Simulation summary

NiGa in Pm-3m, brittle cleavage parallel to the (111) crystallographic plane, cleaved between atomic layers 0.83 Å apart, one surface Ga-terminated and the other Ni-terminated / DFT (r2SCAN) / density of broken bonds 83.7 per nm² / longitudinal elastic stiffness along the plane's normal 308 GPa
CuAu in P4/mmm, brittle cleavage parallel to the (001) crystallographic plane, CuAu-type (L1_0), complementary Cu and Au terminations, layers 1.79 Å apart before cleavage / DFT (r2SCAN) / density of broken bonds 49.4 per nm² / longitudinal elastic stiffness along the plane's normal 162 GPa
TiB₂ in P6/mmm, brittle cleavage parallel to the (0001) crystallographic plane, AlB₂-type lattice, fracture surfaces ending in Ti and B respectively, their top layers 1.61 Å apart in the bulk / DFT (r2SCAN) / density of broken bonds 75.7 per nm² / longitudinal elastic stiffness along the plane's normal 468 GPa
Sc in P6₃/mmc, brittle cleavage parallel to the (10-10) crystallographic plane, bulk interplanar distance at the cut d = 1.92 Å / DFT (r2SCAN) (remark: a lower, probably false magnetic state was set aside) / density of broken bonds 34.7 per nm² / longitudinal elastic stiffness along the plane's normal 99 GPa
VC in Fm-3m, cleavage on the (100) plane, cut between atomic planes 2.07 Å apart, with V and C outermost on both sides / DFT (r2SCAN) / density of broken bonds 23.3 per nm² / longitudinal elastic stiffness along the plane's normal 663 GPa